| Crystal | System | Functional | Remark | Harmonic wavenumber of the highest-frequency mode [cm^-1] |
|---|---|---|---|---|
| aqueous [Fe(C5H7O2)2(H2O)2]⁺ | octahedral, sextet, ligand bound by 4 carbonyl O; ligand, in any protonation state: acetylacetonate | B3LYP-D4/C-PCM with no outer waters | - | 3815 |
| aqueous [Cd(C6H4O2)2(H2O)2]²⁻ ion | distorted trigonal bipyramidal, singlet, ligand bound by 3 phenolic O; ligand, in any protonation state: catecholate | B3LYP-D4/C-PCM with no outer waters | - | 3806 |
| aqueous [WOF4(H2O)]⁻ | distorted octahedral, doublet | B3LYP-D4/C-PCM with no outer waters | - | 3823 |
| uncharged aqueous species [Pt(C2H6NO)(OH)3(H2O)] | octahedral, singlet, ligand bound by 1 alcohol O and 1 amine N; ligand, in any protonation state: ethanolamine | B3LYP-D4/C-PCM with no outer waters | - | 3781 |
| [Mg(C4H3O6)(H2O)4]⁻ in aqueous solution | octahedral, singlet, ligand bound by 1 alcohol O and 1 alcohol OH, protonated at coordinated alcohol O; ligand, in any protonation state: L-tartrate | B3LYP-D4/C-PCM with no outer waters | - | 3844 |
| uncharged aqueous species [Zr(C5H7O2)2(OH)2] | distorted octahedral, singlet, ligand bound by 4 carbonyl O; ligand, in any protonation state: acetylacetonate | B3LYP-D4/C-PCM with no outer waters | - | 3852 |
| uncharged aqueous species [Cu(C5H7O2)2(H2O)2] | octahedral, doublet, ligand bound by 4 carbonyl O; ligand, in any protonation state: acetylacetonate | B3LYP-D4/C-PCM with no outer waters | - | 3850 |
| uncharged aqueous species [Ru(C2H4NO2)(OH)3(H2O)] | octahedral, triplet, ligand bound by 1 amine N and 1 carboxyl O; ligand, in any protonation state: glycinate | B3LYP-D4/C-PCM with no outer waters | - | 3794 |
| [Ni(CH2N5)2(OH)(H2O)3]⁻ in aqueous solution | octahedral, triplet, ligand bound by 2 ring N; ligand, in any protonation state: 5-aminotetrazolate | B3LYP-D4/C-PCM with no outer waters | a species may have a lower form | 3814 |
| uncharged aqueous species [Pt(CH3N5)(OH)4(H2O)] | octahedral, singlet, ligand bound by 1 ring N, protonated at ring N; ligand, in any protonation state: 5-aminotetrazolate | B3LYP-D4/C-PCM with no outer waters | - | 3782 |
| aqueous [TiCl5(H2O)]²⁻ | octahedral, doublet | B3LYP-D4/C-PCM with no outer waters | - | 3803 |
| [FeI2(H2O)4]+ in water | sextet state, octahedral geometry | B3LYP-D4/C-PCM with no outer waters | - | 3814 |
| Zn(NH2OH)3(H2O)3²⁺ (aq) | octahedral, singlet, ligand bound by 1 O on N and 2 amine N, protonated at O on N ×2 and amine N; ligand, in any protonation state: hydroxylamine | B3LYP-D4/C-PCM with no outer waters | - | 3830 |
| Bi(NH2OH)(OH)(H2O)6²⁺ (aq) | distorted dodecahedral, singlet, ligand bound by 1 amine N, protonated at O on N; ligand, in any protonation state: hydroxylamine | B3LYP-D4/C-PCM with no outer waters | - | 3844 |
| aqueous [Sn(C3H2O4)2(H2O)2] | octahedral, singlet, ligand bound by 4 carboxyl O; ligand, in any protonation state: malonate | B3LYP-D4/C-PCM with no outer waters | - | 3762 |